Computed values

When the S-Sb pair (S_Si–Sb_Si) in c-elemental silicon (0 charge state, S = 1/2, near-C3v symmetry) is calculated with hybrid DFT (HSE06) (remark: the cell is far too small for this state), the total net spin on sulfur atoms is 0.03 electrons, the total net spin on antimony atoms is 0.01 electrons and the total net spin on silicon atoms is 0.96 electrons.